Hf2ZrC3 [P-3m1] | r2SCAN meta-GGA | near-Fermi-level density of states (DOS, window half-width ≈ 0.4 eV) 0.132 states/eV per atom
Pt5ZnAs [P4/mmm, tetragonal], neutral B_i, 28-atom simulation cell, with respect to the elemental phases | r2SCAN meta-GGA | formation energy E_f 0.45 eV